DFT (r2SCAN) run on Sc2Rh4Pt2B (I4/mmm) finished: cell parameter a = 5.696 Å, unit cell dimension c = 7.957 Å
DFT-PBEsol run on CuPt2Mo4Nb (P-4m2, tetragonal), neutral Mo_{Nb} defect, 32-atom cell, from the pure elements finished: E_form = 0.72 eV
hybrid DFT (HSE06) run on PtBa6Sb2 (P31m, trigonal), Pb_{Sb} defect, 1 in 6 finished: density of states N(E) averaged over approximately E_F ± 0.4 eV = 0.711 states/eV per atom
MACE-MPA-0 (machine-learned potential) run on pentaniobium trisilicide (Fmmm, orthorhombic), Pb_{Nb} defect (4-fold site), 1 in 20 finished: energy of substitution = 4.29 eV